Computed values

Formula & Symmetry & Case & Functional & Remark & Result & experiment \\
\hline
trigonal Ti₂HfCN₂ & #164 & - & DFT (PBEsol) & - & density of states within about 0.4 eV of the Fermi energy 0.322 states/eV per atom & - \\
L12 TiZn3 & Pm-3m & (111) surface, 13.4 Å film & optB86b-vdW & - & density of states within about 0.2 eV of the Fermi energy 0.784 states/eV per atom & - \\
fcc iridium(001) & - & 15.3 Å thick film & optB86b-vdW & - & density of states within about 0.2 eV of the Fermi energy 1.057 states/eV per atom & - \\
NaCl-type strontium telluride & - & - & DFT (PBE) & - & ⟨ε_∞⟩ 6.144; mean long-wavelength refractive index 2.479; extraordinary minus ordinary refractive index 0.000 & refractive index = 2.41 (at 589 nm) \\
orthorhombic Ta₃Nb₂Si₂C₃ & #44 & - & PET-MAD-S 1.6 (machine-learned potential) & - & atomic volume 13.3 A^3/atom & - \\
antifluorite diberyllium boride(111) & - & 10.6 Å thick film & r2SCAN+D3(BJ) & - & theoretical E_gap 0.00 eV & - \\
zinc-blende cadmium oxide & - & - & DFT-LDA & - & E_f -1.20 eV per atom & CdO (monteponite, Fm-3m): formation enthalpy = -258.2 kJ/mol, or -1.338 eV/atom \\
orthorhombic SnSi₂CGe₂(010) & #44 & 3.8 Å thick film & DFT (PBEsol) & - & E_vac − E_F 4.57 eV & - \\
orthorhombic Mg₂LaNi & #63 & - & DFT (PBEsol) & - & E_f -0.21 eV per atom & - \\
rhombohedral PbSnSTe(112̄0) & #160 & 6.6 Å thick film & HSE06@PBE & - & theoretical E_gap 0.79 eV & - \\
MoNbTe4 & P-6m2 & - & r2SCAN meta-GGA & - & density of states within about 0.4 eV of the Fermi energy 0.430 states/eV per atom & - \\
Mg3ZnF8 & C2/m & - & DFT (PBE) & doubtful: it includes the strain energy of another functional's geometry & E_f -3.20 eV per atom & - \\